DFT results

Task: estimate the GGA-PBEsol result for SrPb5Te6 [C2/m] (remark: doubtful).
Answer: mean electronic dielectric constant ε_∞ 20.95 and static refractive index n(0) averaged over directions 4.577

Q: What does GGA-PBEsol give for RbLiMgO2 [C2/m]?
A: The θ_D^el is 363.2 K.